full matrix elements in PBEsol, on HSE06's bands predicts that 4H-lead iodide (carriers: holes) has a hole mobility μh (full matrix elements) of 23 cm² V⁻¹ s⁻¹.